Computed values

Task: estimate the TASK on r²SCAN geometries result for B-substituted 4H-SiC (P63mc, dopant concentration 3.8×10²⁰ cm⁻³, 0.781% of Si positions) (r2SCAN cell dimensions of the dopant-free crystal, periodic neutral dopants, h site 4-fold coordinated by C, local point group 3m, spin-orbit effects excluded) (remark: not checked against measurements; another form is close in energy, and other methods may prefer it).
Answer: doping-induced shift of the lowest VBM-derived level -0.158 eV, spectral weight of the lowest sublevel of the split valence band edge 15 %, dopant-induced energy shift of the second-lowest-lying state split from the valence-band edge 0.086 eV and spectral weight carried by the second-lowest component of the split valence band maximum 83 %

Q: What does TASK on r²SCAN geometries give for the 3C polytype of SiC (F-43m) with nitrogen substituting for 3.12% of the silicon at a dopant density of 1.5×10²¹ cm⁻³ (periodic doping, neutral charge state, lattice vectors held at pristine r2SCAN values, 3m symmetry at the dopant, SOC off) (remark: not checked against measurements; the valence band edge is ill-defined)?
A: The doping-induced energy shift of the lowest VBM sublevel, minority spin is -0.662 eV, the minority-spin spectral weight carried by the lowest level arising from the splitting of the valence band maximum (VBM) is 11 %, the energy of the second-lowest minority-spin VBM-derived level relative to the undoped VBM is 0.004 eV, the spectral weight of the second-lowest minority-spin level derived from the valence-band edge is 64 %, the shift on doping of the third-lowest level into which the valence band edge splits (minority spin) is 0.624 eV and the spectral weight of the third-lowest level into which the valence band edge splits (minority spin) is 21 %.

Task: estimate the LAK on r²SCAN+rVV10 geometries result for 2H-WS2 (P63/mmc) with N on 1.56% of the S sites (5.7×10²⁰ cm⁻³) (bulk layered crystal, periodic array of neutral dopants, at the undoped r2SCAN+rVV10 lattice, no spin-orbit coupling) (remark: not checked against measurements).
Answer: doping-induced shift of the lowest VBM-derived level -0.724 eV, spectral weight of the lowest sublevel of the split valence band edge 11 %, dopant-induced energy shift of the second-lowest-lying state split from the valence-band edge 0.140 eV and spectral weight carried by the second-lowest component of the split valence band maximum 86 %

Q: What does TASK on r²SCAN geometries give for P63mc 4H-SiC with 6.25% Sb occupancy of the C sublattice (3.0×10²¹ cm⁻³) (r2SCAN cell dimensions of the dopant-free crystal, periodic neutral dopants, h site 4-fold coordinated by Si, local point group 3m, spin-orbit effects excluded) (remark: not checked against measurements; another form is close in energy, and other methods may prefer it; the valence band edge is ill-defined)?
A: The doping-induced valence-band-edge shift ΔEv for the lowest split component (majority spin) is -0.399 eV, the spectral weight, lowest split VBM level (majority spin) is 65 %, the ΔE_VBM (doped − undoped, 2nd-lowest sublevel, maj. spin) is 1.895 eV and the host VBM character of the second-lowest VBM-derived majority-spin level is 24 %.

Task: estimate the LAK on r²SCAN geometries result for Sb-doped In₂O₃ (Ia-3, 9.5×10²⁰ cm⁻³, 3.12% of In sites substituted) (periodically repeated neutral dopants, site with 6 O neighbors and point symmetry -3, r2SCAN lattice constants of the pristine host, no SOC) (remark: not checked against measurements; another form is close in energy, and other methods may prefer it).
Answer: doping-induced shift of the lowest VBM-derived level -0.354 eV, spectral weight of the lowest sublevel of the split valence band edge 9 %, dopant-induced energy shift of the second-lowest-lying state split from the valence-band edge -0.033 eV and spectral weight carried by the second-lowest component of the split valence band maximum 85 %

Q: What does r2SCAN meta-GGA give for tin-doped P6₃mc ZnO with 1.39% substitution on the zinc sublattice (5.9×10²⁰ dopant atoms/cm³) (periodic charge-neutral doping, pristine r2SCAN lattice constants, SOC not included) (remark: not checked against measurements; its carriers just fill a band of the ordered array, and might be free in a random alloy)?
A: The doping-induced shift of the lowest VBM-derived level is -0.250 eV, the spectral weight of the lowest sublevel of the split valence band edge is 8 %, the dopant-induced energy shift of the second-lowest-lying state split from the valence-band edge is 0.006 eV and the spectral weight carried by the second-lowest component of the split valence band maximum is 89 %.

Task: estimate the TASK on r²SCAN geometries result for 3C-SiC (F-43m) with In on 3.12% of the Si sites (1.5×10²¹ cm⁻³) (periodic array of neutral dopants, at the undoped r2SCAN lattice, no spin-orbit coupling) (remark: not checked against measurements; its carriers are neither clearly free nor bound; the valence band edge is ill-defined).
Answer: doping-induced energy shift of the lowest VBM sublevel, minority spin -0.420 eV, minority-spin spectral weight carried by the lowest level arising from the splitting of the valence band maximum (VBM) 31 %, energy of the second-lowest minority-spin VBM-derived level relative to the undoped VBM 0.260 eV and spectral weight of the second-lowest minority-spin level derived from the valence-band edge 65 %

Task: estimate the HSE06 on r²SCAN geometries result for the 3C polytype of SiC (F-43m) with boron substituting for 6.25% of the carbon at a dopant density of 3.0×10²¹ cm⁻³ (periodic charge-neutral doping, pristine r2SCAN lattice constants, SOC not included) (remark: not checked against measurements).
Answer: doping-induced shift of the lowest VBM-derived level -0.636 eV, spectral weight of the lowest sublevel of the split valence band edge 26 %, dopant-induced energy shift of the second-lowest-lying state split from the valence-band edge 0.589 eV and spectral weight carried by the second-lowest component of the split valence band maximum 73 %

Task: estimate the HSE06 on r²SCAN geometries result for hexagonal ZnO (P63mc) with Se substituting for 2.78% of the O atoms (1.2×10²¹ cm⁻³) (periodic charge-neutral doping, pristine r2SCAN lattice constants, SOC not included) (remark: not checked against measurements; the valence band edge is ill-defined).
Answer: doping-induced shift of the lowest VBM-derived level -0.101 eV, spectral weight of the lowest sublevel of the split valence band edge 64 %, dopant-induced energy shift of the second-lowest-lying state split from the valence-band edge 0.453 eV and spectral weight carried by the second-lowest component of the split valence band maximum 28 %

Q: What does TASK on r²SCAN geometries give for hexagonal ZnO (P63mc) with Y substituting for 6.25% of the Zn atoms (2.6×10²¹ cm⁻³) (periodic charge-neutral doping, pristine r2SCAN lattice constants, SOC not included) (remark: not checked against measurements)?
A: The doping-induced shift of the lowest VBM-derived level is -0.600 eV, the spectral weight of the lowest sublevel of the split valence band edge is 9 %, the dopant-induced energy shift of the second-lowest-lying state split from the valence-band edge is 0.017 eV and the spectral weight carried by the second-lowest component of the split valence band maximum is 76 %.